{"formula": "aqueous [Sr(SO4)(OH)(H2O)5]⁻", "case": "capped trigonal prismatic, singlet, ligand bound by 1 sulfuryl O; ligand, in any protonation state: sulfate", "xc": "B3LYP-D4/C-PCM with no outer waters", "Sr–O(sulfuryl) bond length [Å]": 2.550, "bond distance between strontium and the hydroxyl oxygen [Å]": 2.464, "d_min(Sr–OH2) [Å]": 2.576, "longest Sr–O(aqua) distance [Å]": 2.701}